Calculated properties

Q: What does HSE06 on r²SCAN geometries give for the 96 O atoms in amorphous InGaZnO4 (defect-free, quenched sample 5) (remark: such values missed their lab check; a learned potential made the glass)?
A: The avg. ¹⁷O QCC magnitude (C_Q, all sites) is 3.69 MHz, the average absolute ¹⁷O NQCC (C_Q) across the 43 sites bonded to 3 metal cations is 4.93 MHz and the average absolute ¹⁷O NQCC (C_Q) across the 53 sites bonded to 4 metal cations is 2.68 MHz.